Calculated properties

PtIn2GeS5 [P4/mmm] was studied in r²SCAN+rVV10, where its D$_{calc}$ equals 6.03 g/cc, its decomposition energy (negative if stable) equals 312 meV/atom, its cohesive energy E$_c$ equals 3.80 eV atom⁻¹ and its DOS at the Fermi level equals 0.13 per eV per atom. Within r²SCAN+U, V$_2$Bi$_5$O$_{12}$ [C2] is found to have a D$_{calc}$ of 8.26 g/cc and a decomposition energy (negative if stable) of 79 meV/atom. TiSiOF$_6$ [P2$_1$] was studied in r²SCAN+rVV10, where its D$_{calc}$ equals 2.88 g/cc, its decomposition energy (negative if stable) equals 19 meV/atom and its cohesive energy E$_c$ equals 5.46 eV atom⁻¹. GaY$_2$LaO$_6$ [Ibca] was studied in r2SCAN meta-GGA, where its D$_{calc}$ equals 5.47 g/cc, its decomposition energy (negative if stable) equals 171 meV/atom and its cohesive energy E$_c$ equals 6.46 eV atom⁻¹. Within r²SCAN+U, MoCoNi$_2$O$_6$ [P-1] is found to have a D$_{calc}$ of 5.67 g/cc. Within r2SCAN meta-GGA, WAlSr$_3$N$_5$ [C2/c] is found to have a D$_{calc}$ of 5.28 g/cc, a decomposition energy (negative if stable) of 57 meV/atom and a cohesive energy E$_c$ of 5.30 eV atom⁻¹. Sb$_2$SiS$_5$ [P1] was studied in r²SCAN+rVV10, where its D$_{calc}$ equals 3.55 g/cc, its decomposition energy (negative if stable) equals 23 meV/atom and its cohesive energy E$_c$ equals 3.68 eV atom⁻¹. Within r2SCAN meta-GGA, Re$_2$MoTi [Fm-3m] is found to have a D$_{calc}$ of 14.23 g/cc, a decomposition energy (negative if stable) of -30 meV/atom, a cohesive energy E$_c$ of 6.69 eV atom⁻¹ and a DOS at the Fermi level of 0.32 per eV per atom. TaMoO [Cmc21] was studied in r2SCAN meta-GGA, where its D$_{calc}$ equals 11.62 g/cc, its decomposition energy (negative if stable) equals 134 meV/atom, its cohesive energy E$_c$ equals 6.89 eV atom⁻¹ and its DOS at the Fermi level equals 0.45 per eV per atom. TaHf$_2$MnN$_5$ [Cmcm] was studied in r2SCAN meta-GGA, where its D$_{calc}$ equals 10.13 g/cc, its decomposition energy (negative if stable) equals 125 meV/atom, its cohesive energy E$_c$ equals 6.65 eV atom⁻¹ and its DOS at the Fermi level equals 0.29 per eV per atom. VAl$_2$Se$_4$ [P-3m1] was studied in r²SCAN+rVV10, where its D$_{calc}$ equals 4.28 g/cc, its decomposition energy (negative if stable) equals 5 meV/atom and its cohesive energy E$_c$ equals 4.33 eV atom⁻¹. MgAuInSe2 [P21/m] was studied in r²SCAN+rVV10, where its D$_{calc}$ equals 7.19 g/cc, its decomposition energy (negative if stable) equals 39 meV/atom, its cohesive energy E$_c$ equals 3.56 eV atom⁻¹ and its DOS at the Fermi level equals 0.09 per eV per atom. Ir$_2$AsO$_5$ [Immm] was studied in r²SCAN+rVV10, where its D$_{calc}$ equals 10.46 g/cc, its decomposition energy (negative if stable) equals 159 meV/atom, its cohesive energy E$_c$ equals 4.96 eV atom⁻¹ and its DOS at the Fermi level equals 0.19 per eV per atom. Ca2TiF6 [Immm] was studied in r²SCAN+U, where its D$_{calc}$ equals 3.51 g/cc and its decomposition energy (negative if stable) equals 10 meV/atom. Experiment gives Ga (alpha (A11), Cmce) a density of 5.91 g/cm³. Experiment gives Ga (pseudotetragonal, Cmce) a cohesive energy of 64.9 kcal/mol (heat of sublimation). Ga-III (without spin polarization) was studied in r2SCAN meta-GGA, where its D$_{calc}$ equals 6.49 g/cc, its cohesive energy E$_c$ equals 2.70 eV atom⁻¹ and its DOS at the Fermi level equals 0.335 per eV per atom. Within r2SCAN meta-GGA, Ir$_6$Ge [Pmc2$_1$] is found to have a D$_{calc}$ of 19.67 g/cc, a decomposition energy (negative if stable) of 47 meV/atom, a cohesive energy E$_c$ of 6.71 eV atom⁻¹ and a DOS at the Fermi level of 0.75 per eV per atom. GaBiO$_3$ [Pcca] was studied in r²SCAN+rVV10, where its D$_{calc}$ equals 7.90 g/cc, its decomposition energy (negative if stable) equals 16 meV/atom and its cohesive energy E$_c$ equals 4.53 eV atom⁻¹. Within r2SCAN meta-GGA, SnZr$_6$Si$_2$ [P2$_1$/m] is found to have a D$_{calc}$ of 6.38 g/cc, a decomposition energy (negative if stable) of 74 meV/atom, a cohesive energy E$_c$ of 5.87 eV atom⁻¹ and a DOS at the Fermi level of 0.67 per eV per atom. Cr$_2$NbC$_2$ [Cmcm] was studied in r2SCAN meta-GGA, where its D$_{calc}$ equals 6.69 g/cc, its decomposition energy (negative if stable) equals 189 meV/atom, its cohesive energy E$_c$ equals 5.80 eV atom⁻¹ and its DOS at the Fermi level equals 0.43 per eV per atom. Bi$_2$CaSiO$_6$ [P2$_1$/c] was studied in r2SCAN meta-GGA, where its D$_{calc}$ equals 6.73 g/cc and its cohesive energy E$_c$ equals 5.09 eV atom⁻¹. Within r2SCAN meta-GGA, YSiO2N [Pnma] is found to have a D$_{calc}$ of 5.66 g/cc, a decomposition energy (negative if stable) of 321 meV/atom and a cohesive energy E$_c$ of 6.41 eV atom⁻¹. Mn2SnSiO6 [P-1] was studied in r²SCAN+U+rVV10, where its D$_{calc}$ equals 4.85 g/cc and its decomposition energy (negative if stable) equals 65 meV/atom. TiN$_2$O$_6$ [P1] was studied in r²SCAN+U+rVV10, where its D$_{calc}$ equals 2.42 g/cc and its decomposition energy (negative if stable) equals 25 meV/atom. Ni$_3$NbSe$_5$ [P2$_1$/m] was studied in r²SCAN+rVV10, where its D$_{calc}$ equals 6.68 g/cc, its decomposition energy (negative if stable) equals 57 meV/atom, its cohesive energy E$_c$ equals 4.42 eV atom⁻¹ and its DOS at the Fermi level equals 0.56 per eV per atom.